Simulation summary

We ran r²SCAN on the nitrogen-on-oxygen substitutional defect in InGaZnO4 (amorphous) (at an O site originally bonded to Ga at 1.81 Å, Zn at 2.00 Å, In at 2.10 Å) (remark: a learned potential made the glass; not checked against measurements, and a related check on crystals missed; one site in one model) and found that its transition level above valence band (+1/-1) is 0.66 eV. When strontium replacing hafnium (Sr(Hf)) in monoclinic HfO2 [P21/c] (net spin 0 μB at charge 0 and 1 μB at charge -1, in a metastable form at charge -1) is calculated with HSE (remark: one charge is never the lowest (negative U)), the transition level above valence band (0/-1) is 1.70 eV and the transition level below conduction band (0/-1) is 4.02 eV.